First-principles data

protolytic elimination of HCl from MoOCl4 + PH3 to form MoO(PH2)Cl3 in the gas phase | ωB97X-D3(BJ) | reaction entropy at 298 K and 1 bar: 0.5 J/(mol K) | zero-point contribution to the reaction enthalpy: 0.3 kJ/mol
surface decomposition of CH3NH2* to CH3NH* + H* on the Al termination of Ni2Al3(10-11) | harmonic transition-state theory on RPBE//rev-vdW-DF2 | log10 of the forward rate constant in s⁻¹ (200 °C): 5.5 | log10 of the forward rate constant in s⁻¹ (300 °C): 6.8 | log10 of the forward rate constant in s⁻¹ (400 °C): 7.7 | log10 of the backward rate constant in s⁻¹ (300 °C, per site at unit coverages): -1.0 | log10 of the reaction probability per collision from the gas (300 °C): -3.3
titanium trialuminide (TiAl3) (I4/mmm), D022 structure, in tension along [100], other stresses relaxed | r²SCAN | distance between the Ti-Al neighbours that the load stretches most (at 12.5% tensile strain): 3.051 Å | distance between the Ti-Al neighbours that the load stretches most (at 13.1% tensile strain): 3.067 Å | distance between the Ti-Al neighbours that the load stretches most (at 13.8% tensile strain): 3.123 Å | distance between the Ti-Al neighbours that the load stretches most (at 15% tensile strain): 3.159 Å
the reaction HCHO* → CH2* + O* on Ru(0001) precovered with 2.5 acac per nm², 1.59 nm² cell, acac: acetylacetonate | harmonic transition-state theory on r²SCAN+rVV10//rev-vdW-DF2 (remark: the same calculation in rev-vdW-DF2 missed its lab check on clean surfaces' barriers; the barrier may be too high, as the path starts above the reactants' lowest state; any barrier to entering the layer is left out) | log10 of the reaction probability per collision from the gas (300 °C, if the layer doesn't block it): -0.1
amorphous In-Ga-Zn oxide (In:Ga:Zn = 1:1:4), O atom (bonded to 1 Ga and 2 Zn; 3.15 Å from the defect) at an O vacancy holding one H (charge -1; as H on metal; the missing O was bonded to 1 In and 2 Zn; nearest metals Zn at 1.6 Å, Zn at 1.8 Å, In at 1.8 Å, In at 2.8 Å and Zn at 2.8 Å) | LAK on r²SCAN geometries (remark: such values missed their lab check; a learned potential made the glass; metals trap two of the electrons, and in HSE06 such forms are almost never as stable as charge +1) | quadrupole coupling C_Q of ¹⁷O: 3.76 MHz
Al(dmap) adsorbed on Al/Cu-terminated η2-CuAl(001) (axes b < c < a), dmap: 1-dimethylamino-2-propoxide | rev-vdW-DF2 | shortest bond from adsorbate Al to surface Cu: 2.49 Å | shortest bond from adsorbate Al to surface Al: 2.56 Å | shortest bond from adsorbate O to surface Al: 1.90 Å | longest C-C bond length within the adsorbate: 1.53 Å | Al-O bond length within the adsorbate: 1.87 Å | C-O bond length within the adsorbate: 1.44 Å
hydroxylated anatase TiO2(001), with 4.7 terminal OH per nm², recoil ejection of H from the surface, kick along the outward normal to the H atom, which has 1 H-O bond to the surface and is outermost, 1.28 nm² cell at 0 K, one trajectory after a recoil of 5.955 eV | r²SCAN molecular dynamics | magnetic moment within the H's atomic spheres (at 1.71 fs): 0.00 μB | magnetic moment within the H's atomic spheres (at 4.1 fs): 0.22 μB | magnetic moment within the H's atomic spheres (at 8.46 fs): 0.33 μB | magnetic moment within the H's atomic spheres (at 15.19 fs): 0.37 μB
hafnium nitride (HfN) (Fm-3m), vacancy-mediated migration of Ir, on N's site, paired with a vacancy of N | r²SCAN (remark: not checked against measurements) | solute-vacancy binding energy (positive if they attract): 0.02 eV
cobalt (Co) (Fm-3m), (221) facet, unreconstructed, vicinal to (111) | PBEsol (remark: not checked against measurements) | surface energy: 2.78 J/m2; vs experiment: Co (Fm-3m): mean surface energy 2.282 J/m² (high temperature, near melting point)
(Bi, Li) co-doped CaTiO3 perovskite (1 Bi and 1 Li on Ca sites per 8 f.u.), lowest arrangement found, stress-free, space group Pm, pseudocubic axes a ≤ b ≤ c | PBEsol (remark: the same calculation in r2SCAN+rVV10 missed its lab check; the perovskite cell's tilts and polarity may come from its cation order; the cell is polar, so this may be a frozen ferroelectric's response) | soft-mode frequency along a: 61 cm-1 | soft-mode frequency along b: 70 cm-1 | soft-mode frequency along c: 70 cm-1 | soft-mode share of the ionic permittivity along a: 0.29 | soft-mode share of the ionic permittivity along b: 0.16 | soft-mode share of the ionic permittivity along c: 0.11
AuAl2 (Fm-3m), Li migration by the vacancy mechanism, on Al's site, paired with a vacancy of Al | PBEsol on r²SCAN geometries (remark: not checked against measurements; activation energies built on it missed their lab check) | migration barrier (in all three dimensions): 1.07 eV | top of the highest hop in which the guest moves (above the lowest guest-vacancy pair): 0.55 eV
non-crystalline Ga-Zn oxide of metal composition Ga:Zn = 5:1, O atom (bonded to 3 Ga; 2.64 Å from the defect) at an O vacancy holding one H (charge +1; as H on metal; the missing O was bonded to 2 Ga and 1 Zn; nearest metals Ga at 1.7 Å, Zn at 2.0 Å, Ga at 2.5 Å, Ga at 2.8 Å and Ga at 3.2 Å) | r²SCAN (remark: such values missed their lab check; a learned potential made the glass) | quadrupole coupling C_Q of ¹⁷O: 6.25 MHz | field-gradient asymmetry η: 0.57
H diffusion along the coincidence interface of Cu(111) with N-terminated WC-type TaN(0001), matched at 4:3 surface cells, rotated by 30°, TaN strained by -0.6% and -0.6% | PBEsol (remark: the same calculation in r2SCAN missed its lab check; an idealized interface) | activation energy including any defect formation (along [-101]): 0.81 eV | activation energy including any defect formation (along [1-21]): 0.81 eV | activation energy in the easiest direction minus the bulk's: 0.41 eV | activation energy in the easiest direction minus the bulk's, plus the segregation energy: -0.02 eV
H_i in a-In-Zn-O (In:Zn = 1:5), mean over sites | DD-PBE0 (remark: a learned potential made the glass; not checked against measurements; some of its traps are shallow in r2SCAN, and may ionise in a larger cell) | energy as a hydroxyl beside two trapped electrons less that as a hydride (charge -1): -0.15 eV
monoclinic gallium(III) oxide, Ca–vacancy complex (Ca_Ga–V_O), on the O site with 3 Ga neighbours at a mean 1.91 Å and the Ga site with 6 O neighbours at a mean 2.00 Å, net spin 1 μB at charge +2 and 0 μB at charge +1, in a metastable form at charge +2 | HSE06 (remark: the host also self-traps holes; such energies were too low in their lab check) | vertical photoionization energy (hole release from charge +2): 1.55 eV
bond cleavage in SiH2I2* giving SiHI2* + H* on Si-terminated C54-TiSi2(111) after preadsorption of 8.8 Br atoms nm⁻², 1.36 nm² cell | harmonic transition-state theory on r²SCAN+rVV10//rev-vdW-DF2 (remark: the same calculation in rev-vdW-DF2 missed its lab check on clean surfaces' barriers; the surface itself rearranges; the layer rearranges into a lower form than its reference; the layer has a lower arrangement that the search missed; the barrier may be too high, as the path starts above the reactants' lowest state; counts from the reactant's rearranged layer; the top may be too high, as its layer is in a higher form than the reactant's; the search may have missed a lower arrangement of the layer; may include a further rebuilding of the surface; the layer is metastable) | log10 of the forward rate constant in s⁻¹ (200 °C): -10.3 | log10 of the forward rate constant in s⁻¹ (300 °C): -6.3 | log10 of the forward rate constant in s⁻¹ (400 °C): -3.4